Computed values

Crystal & Space group & Method & Result \\
\hline
trigonal C3 Hf1 Zr2 & P-3m1 & r²SCAN & electrons per atom (filled shells, Hf 5d) 2.7; electrons per atom (filled shells, Zr 4d) 2.7; electrons per atom (filled shells, C 2p) 3.3; band centre from the Fermi level (filled shells, C 2p) -2.66 eV \\
cubic O3 Ra1 Ti1 & Pm-3m & r2SCAN+SOC & valence split off energy 0.46 eV; valence spin splitting 0.00 meV; valence spin splitting coefficient α 0.00 eV Å; conduction split off energy 0.036 eV; conduction spin splitting 0.00 meV \\
orthorhombic Au2 P4 Sr1 & Fddd & r²SCAN & electrons per atom (filled shells, Au 5d) 9.6; band centre from the valence band top (filled shells, Au 5d) -4.96 eV; electrons per atom (filled shells, P 3p) 3.6; band centre from the valence band top (filled shells, P 3p) -4.16 eV \\
monoclinic Au1 Ba1 O6 Se2 & C2/c & r2SCAN shifted to the HSE06 gap & refractive index at 589 nm (at 20° from a) 1.77; refractive index at 589 nm (at 22° from c) 1.98; refractive index at 589 nm (along b) 2.75 \\
monoclinic As2 Bi1 Se1 Y4 & P2/m & r2SCAN+rVV10 & states at Fermi level with spin-orbit coupling 0.25 per eV per atom \\
red bronze KMo3O9 & C2/m & HSE & calculated least direct gap 1.12 eV \\
rhombohedral Au1 Cu1 Pd2 & R-3m & r²SCAN & quadrupole coupling size (Cu) 9.03 MHz; highest NQR line (Cu) 4.52 MHz \\
triclinic C12H8FN3 & P-1 & r2SCAN+rVV10 & calculated band gap 2.56 eV \\